Calculated properties

## Zr6RuSe (P-1)
MACE-MPA-0 (machine-learned potential) results
compression modulus: 107 GPa